- HfZrO4 (Pc), Ga on Hf's site next to interstitial H, polar orthorhombic phase, Hf and Zr in alternate (001) planes, charge -1, spin 1/2, about C1 symmetry, nucleus: O with 1 Ga at 1.99 Å, 2 Zr at 2.17 to 2.21 Å and 1 Hf at 2.23 Å, 1.99 Å from the atom with the most spin: r2SCAN on HSE06 geometries (remark: this charge is never the stable one; in a test radical the isotropic part was over 25% off the all-electron value) isotropic ¹⁷O hyperfine constant A_iso -69.9 MHz, anisotropic part b of the ¹⁷O hyperfine interaction (A∥ = a_iso + 2b) -8.77 MHz
- baddeleyite-type hafnium dioxide, F–In defect pair (F_{O}–In_{Hf}), charge -1, spin 1/2, on the O site with 3 Hf at a mean 2.08 Å, about C1 symmetry, nucleus: O with 2 Hf at 1.97 to 2.06 Å and 1 In at 2.16 Å, 2.16 Å from the atom with the most spin: HSE06 (remark: this charge is never the stable one) isotropic ¹⁷O hyperfine constant A_iso -84.4 MHz, anisotropic part b of the ¹⁷O hyperfine interaction (A∥ = a_iso + 2b) -6.15 MHz, oxygen-17 quadrupole coupling constant (QCC) -1.50 MHz, η_Q 0.65, atomic spin population (Voronoi partitioning) 0.053 electrons, s-projected spin magnetization within the atom's PAW sphere 0.009 electrons
- monoclinic ZrO2 (P21/c), Mn on Zr's site, charge -2, spin 5/2, about C1 symmetry, nucleus: O with 2 Zr at 1.98 to 2.07 Å and 1 Mn at 2.12 Å, 2.12 Å from the atom with the most spin: PBEsol on HSE06 geometries isotropic ¹⁷O hyperfine constant A_iso -7.75 MHz, anisotropic part b of the ¹⁷O hyperfine interaction (A∥ = a_iso + 2b) -0.97 MHz, oxygen-17 quadrupole coupling constant (QCC) -0.96 MHz, atomic spin population (Voronoi partitioning) 0.059 electrons
- α-Al2O3 (R-3c), Hf on Al's site next to a vacancy of Al, charge +2, spin 2, about C1 symmetry, nucleus: O with 3 Al at 1.90 to 2.05 Å, 2.84 Å from the atom with the most spin: DD-PBE0 on HSE06 geometries (remark: the ground state is unsure) isotropic ¹⁷O hyperfine constant A_iso -15.2 MHz, anisotropic part b of the ¹⁷O hyperfine interaction (A∥ = a_iso + 2b) -31.9 MHz, oxygen-17 quadrupole coupling constant (QCC) -13.7 MHz, atomic spin population (Voronoi partitioning) 0.847 electrons